Computed values

We ran PBEsol+D3 on ZnO in F-43m (+3% uniaxial strain along [001]) and found that its calculated bandgap is 0.56 eV. Experimentally, unstrained ZnO (zinc blende, F-43m) has a band gap of 3.27 eV.
We ran hybrid DFT (HSE06) on Ba3MgAg2 in No. 123 and found that its calculated bandgap is 0.00 eV.
When cinnabar (mercuric sulfide) in No. 154 (+1.5% shear strain between [0001] and [1-100]) is calculated with HSE06+D3, the calculated bandgap is 2.57 eV. In experiments on unstrained HgS (α (cinnabar, hexagonal), P3121), the band gap is 2.0 eV.
We ran TPSS on MgTaRuIr in No. 216 and found that its calculated bandgap is 0.00 eV.